Task: estimate the DFT (PBEsol) result for the (010) surface of InGa3P2As2 in Cm (10.0 Å thin film).
Answer: ionisation energy 5.09 eV

Q: What does DFT (r2SCAN) give for the (001) surface of anatase HfO2 in I41/amd (13.1 Å thin film)?
A: The ionisation energy is 6.15 eV.

Task: estimate the DFT (PBEsol) result for the (110) surface of B3 AlAs (10.1 Å thin film).
Answer: ionisation energy 5.35 eV
When AlAs (F-43m) is measured, the ionisation energy is 6 eV.

Task: estimate the rev-vdW-DF2 result for a nanosheet of MoO3-II (2 layers thick).
Answer: ionisation energy 8.68 eV
As measured, MoO3 (Pnma) has an ionisation energy of 9.5 eV.

Q: What does DFT (LDA) give for the (0001) surface of scandium oxide (Sc2O3) in R-3c (4.7 Å thin film)?
A: The ionisation energy is 4.28 eV.

Q: What does DFT (PBEsol) give for the (110) surface of zincblende CdS in F-43m (6.2 Å thin film)?
A: The ionisation energy is 5.87 eV.
Experimentally, CdS (phase not stated) has an ionisation energy of 6.7 eV (single crystal, (110) face, 1x1 surface).

Q: What does RPBE give for a nanosheet of YBiO2Cl2?
A: The ionisation energy is 6.84 eV.

Task: estimate the hybrid DFT (HSE06) result for a neutral Se-on-Te antisite (next to 2 Bi and 1 Sc) in a sheet of BiScSeTe2 (20-atom cell) (remark: doubtful).
Answer: ionisation energy 5.71 eV

Q: What does DFT (PBE) give for the (110) surface of anatase (TiO2) (4.0 Å thin film)?
A: The ionisation energy is 5.98 eV.
Experiment gives TiO2 (anatase, I41/amd) an ionisation energy of 7.3 eV (valence band maximum relative to vacuum).

Task: estimate the DFT (LDA) result for a nanosheet of aluminum gallium nitride (AlGa2N3) in Fmm2 (3 layers thick).
Answer: ionisation energy 5.82 eV

Q: What does DFT (PBE) give for a (110)-cut slab of cesium iodide (CsI) (around 11 angstroms thick, outermost cesium swapped out for thallium)?
A: The ionisation energy is 5.80 eV.

Task: estimate the HSEsol result for the (100) surface of yttrium scandium indium nitride (YSc2InN4) in I4/mmm (9.3 Å thin film) (remark: doubtful: the k-points may have missed a band edge, or a crossing of bands).
Answer: ionisation energy 4.36 eV

Task: estimate the HSE06@PBE result for a sheet of Sb2SeTe2 in R3m (1 layer) (remark: doubtful).
Answer: ionisation energy 5.51 eV

Q: What does DFT (PBEsol) give for the (010) surface of ordered Zr0.5Ti0.5O2 in P21212 (10.3 Å thin film)?
A: The ionisation energy is 6.60 eV.

Q: What does DFT (r2SCAN) give for the (11-20) surface of Ga2CO in R3m (9.9 Å film) (remark: doubtful: the cells may differ in a second way, such as a distortion that only some of them made, so their differences needn't come from the stated change)?
A: The ionisation energy is 4.58 eV.

Task: estimate the DFT (PBE) result for the (100) surface of Mg2CaSn2S5 in I4/mmm (4.0 Å film).
Answer: ionisation energy 5.13 eV